{"compound": "low-density amorphous InGaZnO4 (4.75 g/cm³)", "system": "O atom (bonded to 1 In, 1 Ga and 1 Zn; 2.78 Å from the defect) at an O vacancy holding one H (charge -1; as H on metal; the missing O was bonded to 2 In and 1 Ga; nearest metals Ga at 1.9 Å, In at 2.0 Å, In at 3.1 Å, Zn at 3.1 Å and In at 3.8 Å)", "method": "r2SCAN", "remark": "not checked against measurements; a learned potential made the glass; it may ionize in a larger cell; metals trap two of the electrons, and in HSE06 such forms are almost never as stable as charge +1; without the cell's charged background, about 0.2 eV higher per unit of positive charge; with the core hole its sign may differ", "O 1s binding energy shift in the initial-state approximation, relative to the O mean in the pristine film [eV]": 0.25, "initial-state O 1s core-level shift (CLS) from the same atom's binding energy in the pristine structure [eV]": 0.18}
{"compound": "Si(100)-(2×1):H with one H per dimer atom", "system": "reaction Si(nPr)(OMe)3 → Si(nPr)(OMe)2* + OMe* (opening one of the surface's Si-Si bonds; Si(nPr)(OMe)3 = trimethoxy(propyl)silane), slab cell with a surface area of 1.18 nm²", "method": "rev-vdW-DF2//r2SCAN+rVV10", "remark": "r2SCAN+rVV10 missed its lab check on barriers", "barrier height measured from the adsorbed state [eV]": 1.61, "ΔE‡ relative to the separated reactants [eV]": 1.10}